HISS run on Ga on Al's site near the interface of Al2O3 on Al0.25Ga0.75N(0001), 0.9 Å into the amorphous Al2O3 from interface 2, the N face, (000-1), of Al0.25Ga0.75N against Al2O3, at a site bonded to 1 N + 3 O (remark: one site in one model; shallow levels aren't counted) finished: sole stable charge state within the Al0.25Ga0.75N band gap = 0.00 e